Computed values

SevenNet-0 (machine-learned potential) predicts that Ba3La (P-6m2) has a wavenumber of the lowest-lying optical phonon at the Brillouin zone centre (negative if imaginary) of 18.64 cm^-1.
LDA predicts that Ru2IrSi3 (P4/mmm) has a formation energy from the elements of -0.56 eV atom⁻¹.